Computed values

According to GGA-PBEsol, Bi1 K2 Nb1 O6 (Fm-3m) (at the lattice parameters of K2TaNbO6) (remark: doubtful) has a mean electronic relative permittivity of 5.496 and a long-wavelength refractive index (mean over directions) of 2.344.
According to GGA-PBEsol, InAlPAs (Pmm2) (remark: doubtful) has a mean electronic relative permittivity of 10.65 and a long-wavelength refractive index (mean over directions) of 3.264.
At the GGA-PBEsol level, MgZn3Se4 (P3m1) (on the lattice of MgZn3S4) shows a mean electronic relative permittivity of 6.566, a long-wavelength refractive index (mean over directions) of 2.562 and a birefringence (extraordinary less ordinary index) of -0.018.
At the PBE+D3(BJ) level, rutile-type CaBr2 (P42/mnm) shows a mean electronic relative permittivity of 3.182, a long-wavelength refractive index (mean over directions) of 1.784 and a birefringence (extraordinary less ordinary index) of 0.027.